Simulation summary

Formula & Space group & Case & Functional & Remark & Result \\
\hline
Cu2Sn4Sr3 & C2/m & - & DFT (PBEsol) & - & density of states within about 0.2 eV of the Fermi level 0.505 states/eV per atom \\
Fe11Si5 & Pm-3m & Ag at the Si position (site 1 of 3), substituted fraction x = 1/10 & PBEsol+DMFT & - & largest lasting moment of a d shell in the paramagnet 2.303 μB; largest instantaneous moment of a d shell 2.580 μB \\
FeSi2 & P4/mmm & - & PBEsol+DMFT & - & largest lasting moment of a d shell in the paramagnet 0.176 μB; largest instantaneous moment of a d shell 1.573 μB \\
Ge3Hf3Ni2Si & Cm & - & DFT (PBEsol) & - & energy of formation -0.7 eV per atom \\
(100)-oriented IrMnP2Sr surface & I-4m2 & 7.9 Å thick film & BLYP & - & work function 3.7 eV \\
Cu3Ni8 & C2/m & neutral N interstitial defect, periodic cell with 33 atoms & DFT (r2SCAN) & - & density of states within about 0.4 eV of the Fermi level 1.024 states/eV per atom; spin polarisation near the Fermi level -58.76 %; net spin moment of the cell 11.63 μB; largest spin moment on one atom 0.752 μB \\
AsCr3 & Pm-3n & - & hybrid DFT (HSE06) & - & density of states within about 0.4 eV of the Fermi level 0.528 states/eV per atom \\
ordered Sn0.0625Ge0.5625Si0.375 & R3m & - & DFT (r2SCAN) & - & lattice constant a 3.986 Å; lattice constant c 78.27 Å \\
B11 AgTi & - & W at the Ag position, substituted fraction x = 1/16 & DFT (r2SCAN) & - & substitution energy 2.4 eV \\
(100)-oriented Cl3KMn surface & P4/mbm & 10.3 Å thick film & SCAN+rVV10 & not the ground state; doubtful: it includes the strain energy of another functional's geometry & surface energy 0.3 J/m² \\
(100)-oriented Fe4Pd4Rh surface & I4/mmm & 7.9 Å thick film & DFT (PBEsol) & - & density of states within about 0.2 eV of the Fermi level 1.089 states/eV per atom; spin polarisation near the Fermi level -45.44 %; largest spin moment on one atom 2.957 μB \\
CaLa2Se4 & P2/m & neutral Ca antisite on the La site (site 1 of 2), periodic cell with 28 atoms & r2SCAN+D3(BJ)-ATM & doubtful: the moment doesn't fit the electron count, so bands are partly filled on this k-mesh & net spin moment of the cell 0.540 μB; largest spin moment on one atom 0.113 μB \\